{"formula": "Fe4Co5", "sg": "I4/mmm", "xc": "r²SCAN", "mean energy of a set of vacancies [eV]": 1.93}
{"formula": "PuNi3-type GdFe3", "xc": "r²SCAN", "mean energy of a set of vacancies [eV]": 1.95}
{"formula": "magnesium cobalt silicide (Mg2Co3Si)", "sg": "#194", "xc": "r²SCAN", "mean energy of a set of vacancies [eV]": 1.88}
{"formula": "barium gallium silicide (Ba4Ga3Si)", "sg": "#25", "xc": "r²SCAN", "mean energy of a set of vacancies [eV]": 1.18}
{"formula": "Sc-Pt-Al compound ScPtAl", "sg": "#62", "xc": "r²SCAN", "mean energy of a set of vacancies [eV]": 1.94}
{"formula": "La-Au compound La4Au", "sg": "#87", "xc": "GGA-PBEsol", "mean energy of a set of vacancies [eV]": 1.25}
{"formula": "Hf2Ge", "sg": "I4/mcm", "xc": "GGA-PBEsol", "mean energy of a set of vacancies [eV]": 3.26}
{"formula": "calcium rhodium silicide (CaRh2Si)", "sg": "#194", "xc": "r²SCAN", "mean energy of a set of vacancies [eV]": 1.53}
{"formula": "scandium technetium silicide (Sc2TcSi2)", "sg": "#127", "xc": "r²SCAN", "mean energy of a set of vacancies [eV]": 2.76}
{"formula": "Na-Pb-Bi compound NaPbBi2", "sg": "#35", "xc": "r²SCAN", "mean energy of a set of vacancies [eV]": 0.37}
{"formula": "Pd-Ga compound Pd13Ga5", "sg": "#12", "xc": "r²SCAN", "mean energy of a set of vacancies [eV]": 0.91}
{"formula": "Fe5Al6", "sg": "I4/mmm", "xc": "r²SCAN", "mean energy of a set of vacancies [eV]": 1.00}